Computed values

With r²SCAN+rVV10, we obtain for OP2Sr3 [P4/mbm, tetragonal] a V/N of 22.5 Å3/atom.
With r2SCAN, we obtain for CaCu5-type Fe5Th an enthalpy of formation of 0.02 eV/atom.
With learned potential, on a structure that it relaxed and DFT didn't, we obtain for the (110) surface plane of As2Mn2O7 [C2/c, monoclinic] (slab: large) a MLIP adsorption energy of H (MLIP-relaxed structure, no DFT relaxation) of 0.34 eV.
Calculations on the (10-17) surface of Ba2TaSbO6 [R3] with r2SCAN yield a surface energy σ of 0.40 J/m^2.
Calculations on GeIr2RuSiTi2 [Cc, monoclinic] with r2SCAN yield a shear modulus μ of 107 GPa and a tensile modulus of 276 GPa.
With r²SCAN+rVV10, we obtain for Br2Cd3Te2 [P-4m2, tetragonal] a shear modulus μ of 8 GPa and a tensile modulus of 22 GPa.
Calculations on the (113) surface plane of lanthanum platinum silicide La2Pt6Si [P4mm, tetragonal] with LDA yield a surface energy σ of 1.52 J/m^2.
Calculations on the (001) surface plane of N7Pa5Te3 [P4/nmm, tetragonal] with r2SCAN yield a WF of 5.93 eV.
With r2SCAN, we obtain for the strontium copper oxide SrCu2O4 [I41/a, tetragonal] a shear modulus μ of 48 GPa and a tensile modulus of 126 GPa.
Calculations on intermetallic RuBe3 [P63/mmc, hexagonal] with r2SCAN yield a shear modulus μ of 48 GPa and a tensile modulus of 132 GPa.
With r2SCAN, we obtain for the lithium magnesium aluminum oxide LiMgAlO3 [P3112, trigonal] a calculated density of 3.55 g/cm^3, a decomposition energy (negative if stable) of 53 meV per atom and a cohesive energy Ec of 5.48 eV/atom.
With r²SCAN+rVV10, we obtain for the (100) surface plane of potassium thallium bismuth selenide K2TlBiSe3 [P213, cubic] an ionisation energy of 4.26 eV.
With r2SCAN, we obtain for Al3Bi4Ir3La2O18 [P-3, trigonal] a calculated density of 9.76 g/cm^3, a decomposition energy (negative if stable) of 121 meV per atom and a cohesive energy Ec of 5.33 eV/atom.
Calculations on the dysprosium gallium oxide DyGaO3 [Fddd, orthorhombic] with r2SCAN yield a V/N of 12.2 Å3/atom.
Calculations on Ge3N8Sn3 [R-3m, rhombohedral] with r2SCAN yield a V/N of 11.5 Å3/atom.
With r2SCAN, we obtain for the bismuth gallium oxide BiGaO4 [Cmmm, orthorhombic] a magnetic moment per atom of 0.00 μB/atom.
Calculations on the (110) surface plane of O4SbV [C2/c, monoclinic] with r2SCAN (remark: perhaps lowered by a distortion) yield a surface energy σ of 0.18 J/m^2.
With r²SCAN+rVV10, we obtain for the indium aluminum telluride InAlTe2 [P63mc, hexagonal] a calculated density of 4.95 g/cm^3, a decomposition energy (negative if stable) of 22 meV per atom and a cohesive energy Ec of 3.28 eV/atom.
With HSE06, we obtain for the praseodymium hafnium sulfide Pr2HfS5 [Pnma, orthorhombic] (remark: 4f levels left out) a calculated direct gap Eg^dir of 1.79 eV and a calculated band gap including spin-orbit coupling of 1.76 eV.
Calculations on the potassium lanthanum bismuth telluride K5LaBi4Te10 [C2/m, monoclinic] with r²SCAN+rVV10 yield a calculated density of 5.52 g/cm^3, a decomposition energy (negative if stable) of 5 meV per atom and a cohesive energy Ec of 3.13 eV/atom.
With r2SCAN, we obtain for the (0001) surface of LiZrTiTaC2S2 [R3m] a surface energy σ of 0.69 J/m^2.
With r2SCAN, we obtain for the (211) surface plane of iron nickel phosphide FeNiP [P4/nmm, tetragonal] a surface energy σ of 1.60 J/m^2.
Calculations on a dilute Cu impurity in zirconium tantalum carbide ZrTa2C2 [R-3m, rhombohedral] with r2SCAN yield a solution enthalpy ΔH_sol of copper of 3.05 eV, a copper solution energy E_sol at saturation of 3.13 eV, a relaxation volume of the Cu solute of 9.6 Å3 and a ΔH_sol(saturation) − ΔH_sol(elemental reference) of 0.08 eV.
With r2SCAN, we obtain for Ca2(O2)(OH)2 [C2/m] a calculated energy band gap of 3.81 eV.